Computed values

ordered Mg0.25Cd0.75Se0.25Te0.75 (Pm, no. 6) / PBEsol / transverse speed of sound in a polycrystal: 1.612 km/s / elastic Debye temperature: 169.4 K
AgGaSi5 (P4/mmm) / rev-vdW-DF2 / density of states within about 0.2 eV of the Fermi level: 0.370 states/eV per atom
LaYGaIn (F-43m, no. 216) / r2SCAN+D3(BJ) / density of states within about 0.2 eV of the Fermi level: 0.458 states/eV per atom / mean Fermi velocity: 4.950 10⁵ m/s
Ti4Al (I4/m, no. 87), using the Zr4Al cell parameters / WC / net magnetic moment: 0.17 μB per atom
Mn2Al (I4/mcm, no. 140) / r²SCAN (remark: not the ground state; doubtful) / lowest optical phonon at the zone centre (negative if imaginary): 142.5 cm⁻¹
A15 Nb3Au, (111) in-plane biaxial strain of +1.5% / PET-OMat-S (machine-learned potential) / energy relative to the unstrained cell: 1.908 meV/atom / mean in-plane stress, positive in tension: 1.275 GPa
Zn3CdO2S2 (C2) / PBEsol / volume: 16.1 Å³ per atom
LaYSn2 (P4/mmm, no. 123) / HSE06 (remark: doubtful) / mean Fermi velocity: 3.930 10⁵ m/s
Nb5Mo (P4/mmm, no. 123) / PET-OMat-S (machine-learned potential) / bulk modulus: 181 GPa
NbNi (P4/mmm, no. 123) / LDA / volume: 13.4 Å³ per atom
B5N3PAs (Imm2, no. 44), P = 8 GPa / GFN1-xTB (tight binding) / computed smallest direct gap: 2.857 eV
YSc2Ga3N6 (P-3m1, no. 164) / PET-OMat-S (machine-learned potential) / lowest optical phonon at the zone centre (negative if imaginary): -135.7 cm⁻¹
MgYPd2 (Fm-3m, no. 225) / LAK (remark: doubtful: it includes the strain energy of another functional's geometry) / formation energy: -0.71 eV per atom
BeCuAgSnTe4 (I-4, no. 82) / LDA / density of states within about 0.4 eV of the Fermi level: 0.275 states/eV per atom
ScCu5S (P4/mmm, no. 123) / SevenNet-l3i5 (machine-learned potential) / volume: 14.4 Å³ per atom
BaMgCu (P4/nmm, no. 129) / PBEsol / elastic constant C33: 17.58 GPa / elastic constant C44: 12.39 GPa / Drude plasma energy (mean over directions): 4.204 eV / Drude plasma energy (in the basal plane): 4.627 eV / Drude plasma energy (along c): 3.194 eV / resistivity times mean free path, ρλ (mean over directions): 14.42 10⁻¹⁶ Ω m²